a-InGaO (In:Ga = 1:5), In atom (bonded to 6 O; 3.72 Å from the defect) at an O vacancy (charge +2; the missing O was bonded to 3 Ga; nearest metals Ga at 1.6 Å, Ga at 2.0 Å, Ga at 2.1 Å, In at 2.9 Å and Ga at 3.6 Å) by HSE06 on r2SCAN geometries (remark: such values missed their lab check, which had only other elements; a learned potential made the glass) -> ¹¹⁵In quadrupole coupling C_Q (eQV_zz/h) -303 MHz
a bilayer of WSSe (Se-W-S from the bottom) on WSSe (S-W-Se from the bottom) in AbA BcB stacking, at -4% biaxial strain, sites lettered from the bottom, anions in capitals by LDA (remark: not checked against measurements) -> valence band edge referenced to the upper vacuum level -5.924 eV, E_CBM w.r.t. the vacuum above the top surface -4.610 eV
amorphous oxide with a metal composition of In:Ga:Zn = 3:1:2, O atom (bonded to 3 In; 3.71 Å from the defect) at an O vacancy with one H 2.0 Å away (charge -1; as H on metal; the missing O was bonded to 3 In; the metals nearest to the vacant site are In at 1.7 Å, In at 1.7 Å, In at 2.2 Å, Ga at 3.6 Å and Ga at 3.6 Å) by r²SCAN (remark: such values missed their lab check; a learned potential made the glass; metals trap two of the electrons, and in HSE06 such forms are almost never as stable as charge +1) -> C_Q (e²qQ/h) of ¹⁷O 4.06 MHz, quadrupolar asymmetry parameter η_Q 0.62
beta-gallium(III) oxide (C2/m), Bi substituting for Ga (Bi_Ga), charge +1, spin 1/2, on the Ga site with 6 O at a mean 2.00 Å, about Cs symmetry, nucleus: O with 2 Ga at 1.84 Å and 1 Bi at 2.14 Å, 2.14 Å from the atom with the most spin by HSE06 -> oxygen-17 hyperfine interaction tensor eigenvalue closest to zero -76.3 MHz, ¹⁷O principal hyperfine coupling constant (middle by magnitude) -76.8 MHz, largest-magnitude principal value of the ¹⁷O hyperfine tensor -134 MHz, core-polarization contribution to the ¹⁷O isotropic hyperfine coupling constant 14.6 MHz
adsorbed cyclo[CH(SiI₂)CHCHCHCH] on tetragonal MoSi₂(110) with Mo/Si termination by rev-vdW-DF2 (remark: some starts fell apart, so it may be short-lived) -> adsorbate Si–C bond length 1.94 angstrom, longest intra-adsorbate C-C bond length 1.55 angstrom
gas-phase formation of TiBr₃Cl and TiBrCl₃ from TiBr₄ and TiCl₄ via ligand exchange by CCSD(T)//ωB97X-D3(BJ) (remark: not checked against measurements) -> enthalpy of reaction at 298 K 0.5 kJ/mol
clean amorphous HfO₂ surface, recoil ejection of Hf from the surface, kick along the outward normal to the Hf atom, which has 5 Hf-O bonds to the surface and lies 1.85 Å below the highest atom, 1.19 nm² cell at 0 K, one trajectory after a recoil of 19.41 eV, the departing fragment being the kicked atoms with any ligands that hung on them, less any that have broken away by r2SCAN molecular dynamics (remark: may be off, as the trajectory didn't conserve energy well; a learned potential made the glass) -> restoring force on the departing fragment at 13.03 fs 5.86 eV/Å, restoring force on the departing fragment at 23.82 fs 7.47 eV/Å, restoring force on the departing fragment at 38.51 fs 7.75 eV/Å, restoring force on the departing fragment at 54.97 fs 4.66 eV/Å, restoring force on the departing fragment at 72.49 fs 5.19 eV/Å, restoring force on the departing fragment at 98.27 fs 3.60 eV/Å
dititanium nitride (P4₂/mnm), Br interstitial migration, highest TS for [001] diffusion, Br coordination: 6 Ti + 6 N by r²SCAN (remark: rough, from a coarse k-mesh) -> relaxation volume ΔV_rel 15.6 Å³
Si-N bond breaking by OH⁻(aq) in SiCN modeled as a SiF₃-N(CH₃)SiH₃ cluster, 3 extra explicit H2O, [etchant] = 1 M, associative pathway by r2SCAN-D4/SMD//B3LYP-D4 (remark: this method missed its lab check; ωB97M-V's Si-N barriers are far below those from measured etch rates) -> effective activation Gibbs energy at 25 °C (maximum rise above the lowest preceding minimum, reactants included) 35.4 kJ/mol, base-10 logarithm of the per-bond Eyring rate in s⁻¹ at 25 °C and an etchant concentration of 1 mol L⁻¹ 6.6
hexagonal La₂O₃, clean (0001) surface, ordered monolayer of the sulfonic acid C18H38O3S (R-SO3H → RSO3* + H*, R = octadecyl, H* on a surface anion), 2.99 molecules/nm², 2 per cell by rev-vdW-DF2 (remark: this kind of calculation missed its lab check; includes a rearrangement of the surface) -> monolayer height, measured from the uncoated surface's highest atom to the molecules' highest atom with H omitted 14.4 angstrom
clean Si(100)-p(2×2) surface with asymmetric dimers, Cl atom (in Cl3Mo; bonded to Mo) of reacted MoCl5 (split into Cl3Mo (on Si) and 2 × Cl (on Si)), θ = 0.85 nm⁻² by r2SCAN+rVV10 (remark: other products may be lower) -> chlorine–molybdenum bond length 2.27 angstrom, height along the surface normal, measured from the adsorbate-free slab's topmost heavy atom 3.5 angstrom
H-terminated Ge(100)-(2×1) (one H per dimer atom), etch step (*Ge)Ge(OH)3 + H2O(g) → *GeH + Ge(OH)4(g) (H2O breaking the last Ge-Ge back bond; once the site has reacted with 2 H2O), 1.28 nm² surface cell by r2SCAN+rVV10 (remark: so low a frequency is only rough) -> ν_imag(TS) (lower bound) 57 cm-1
initially bare MgO(100), with O replaced by 2 F at 8.5 per nm², recoil ejection of MgF from the surface, kick along the outward normal to the group MgF as a whole with ligands that it shared with its neighbours, which has 3 Mg-F, 1 Mg-O and 1 F-Mg bonds to the surface and whose Mg is outermost, 1.41 nm² cell at 0 K by r2SCAN molecular dynamics (remark: not checked against measurements; a weaker kick sends it skimming sideways, and might free it in the end; the threshold for a recoil of one of its atoms alone could be quite different) -> threshold recoil energy at which the Mg leaves as MgF₂ 9.38 eV
OH-terminated α-cristobalite SiO₂(101) with 4.9 single Si-OH groups per nm², band of the C-C stretch of CH3 bonded to C (mixed with the C-C stretch of CH2 bonded to C and Si; one mode per cell) at the reacting site after the step O-H* + Si(nPr)Cl3 → O-Si(nPr)Cl2* + HCl, cell area 1.6 nm² by r2SCAN+rVV10 (remark: not checked against measurements; the product may have lower forms) -> infrared intensity per cell for polarization perpendicular to the surface 0.1 km/mol
a parallel bilayer of CdI2-type ZnBr2 on PtSe2 in AbC AbC stacking, sites lettered from the bottom, anions in capitals, strained to a common lattice by rev-vdW-DF2 (remark: not checked against measurements) -> valence band edge referenced to the upper vacuum level -5.672 eV, E_CBM w.r.t. the vacuum above the top surface -4.322 eV
cubic indium phosphide (F4̄3m), Fe substituting for In (Fe_In), global-minimum configuration found for each charge state by r²SCAN -> (0/-1) thermodynamic transition level above the valence band edge 0.71 eV, shift per unit pressure of the (0/-1) defect level measured from the valence band edge, E_T − E_V -2 meV/GPa, pressure coefficient of the (0/-1) transition level relative to the conduction band, as depth below the CBM 88 meV/GPa; vs expt.: InP (F-43m): defect level above the valence band = 0.7 eV (for Fe, deep acceptor)
oxygen vacancy in amorphous In–Ga–Zn–O (In:Ga:Zn = 5:1:6), 162-atom supercell, sample 2 by HISS + transition-state theory with r2SCAN prefactors (remark: a learned potential made the glass; not checked against measurements; corrected for the glass's own relaxation) -> activation energy of the defect diffusion coefficient, charge +2, 100–400 °C 1.44 eV, base-10 logarithm of the diffusivity prefactor D_0 in cm²/s in the +2 charge state, 100–400 °C -0.8
Zn₂SnO₄ (P₄₁₂₂) doped with 3.1×10^21 cm^-3 Zr on Zn sites (12.5% substitution), neutral dopant in a periodic supercell, site coordinated by 4 O, undoped r2SCAN lattice parameters, site symmetry 1, without SOC by TASK on r2SCAN geometries (remark: not checked against measurements; the host is distorted throughout the cell; another form is close in energy, and other methods may prefer it; the conduction band edge is ill-defined) -> doping-induced shift of the lowest level of the split conduction band edge -1.661 eV, spectral weight of the lowest CBM-derived level 32 %, shift of the second-lowest split CBM level upon doping 0.918 eV, unfolding weight of the second CBM sublevel in order of increasing energy 45 %
a-GaZnO (Ga:Zn = 5:1), O atom (neighbours Ga at 1.80 Å (which has 4 O), Ga at 1.84 Å (3 O); 3.79 Å from the defect) at an O vacancy holding one H (charge -1; as H on metal; the missing O was bonded to 3 Ga; nearest metals Ga at 1.9 Å, Ga at 2.0 Å, Ga at 2.5 Å, Ga at 2.9 Å and Zn at 3.0 Å) by HSE06 on r2SCAN geometries (remark: such values missed their lab check; a learned potential made the glass; metals trap two of the electrons; includes a lasting rearrangement of the glass) -> C_Q (e²qQ/h) of ¹⁷O 5.43 MHz, quadrupolar asymmetry parameter η_Q 0.86
H₂O(a) → OH(a) + H(a) on the Mo(321) surface with a preadsorbed chlorine density of 7.2 atoms/nm², surface cell area 1.11 nm² by rev-vdW-DF2 (remark: this method missed its lab check on clean surfaces' barriers) -> forward activation barrier from the adsorbed reactant 0.29 eV, reverse activation energy relative to the separately adsorbed products 1.60 eV, coverage-induced shift of the transition-state energy from its clean-surface value, both relative to the gas phase 0.09 eV
gas-phase reaction Hf(MeCp)2(CH3)2 + SiF(OH)(OSiH3)2 → Hf(OSiF(OSiH3)2)(MeCp)2(CH3) + CH4, second reactant: a molecular model of a silanol beside a fluoride; surface modeled: silica by transition-state theory with Eckart tunneling on ωB97M-V//ωB97X-D3(BJ) (remark: not checked against measurements; overstated, as the saddle lies below the reactants) -> log10 of the fraction of collisions leading to reaction at 100 °C (high-pressure limit) -9.1, log10 of the fraction of collisions leading to reaction at 200 °C (high-pressure limit) -9.0, log10 of the fraction of collisions leading to reaction at 300 °C (high-pressure limit) -8.9, log10 of the fraction of collisions leading to reaction at 400 °C (high-pressure limit) -8.9
amorphous InGaZnO₄ cooled from the melt at 270 K/ps, O atom (bonded to 3 In; 2.24 Å from the defect) at an O vacancy with one H 4.0 Å away (charge -1; as H on metal; the missing O was bonded to 2 In and 1 Ga; the metals nearest to the vacant site are Zn at 1.7 Å, In at 2.0 Å, In at 2.5 Å, Zn at 3.0 Å and Ga at 3.5 Å) by r²SCAN (remark: not checked against measurements; a learned potential made the glass; it may ionize in a larger cell; metals trap two of the electrons, and in HSE06 such forms are almost never as stable as charge +1; without the cell's charged background, about 0.2 eV higher per unit of positive charge; with the core hole its sign may differ) -> O 1s binding energy shift in the initial-state approximation, relative to the O mean in the pristine film -0.10 eV, initial-state chemical shift of the O 1s XPS binding energy from the same atom's defect-free value -0.08 eV
zinc-blende GaSb (F-43m), Ga on Sb's site next to Te on Sb's site, charge -1, atom: Sb with 4 Ga at 2.64 to 2.69 Å, 4.3 Å from the defect by HSE06 ΔSCF on r2SCAN geometries (remark: such values missed their lab check, which had only other elements; one k-point can split like atoms by about 0.3 eV) -> ΔBE(Sb 3d) vs. defect-free bulk -0.32 eV
the reaction Ir(cod)(Cp)* → Ir(Cp)* + cod* on Ir(211) precovered with 7.7 NH per nm², 1.82 nm² cell, cod: 1,5-cyclooctadiene by harmonic transition-state theory on rev-vdW-DF2 (remark: this method missed its lab check on clean surfaces' barriers; an adsorbate's ring lies on the surface, and has nearly left its metal; DFT didn't follow the whole path; may be too fast, as any rise to the separated fragments isn't counted) -> log10 of the forward rate constant in s⁻¹ at 200 °C -10.2, log10 of the forward rate constant in s⁻¹ at 300 °C -5.7, log10 of the forward rate constant in s⁻¹ at 400 °C -2.5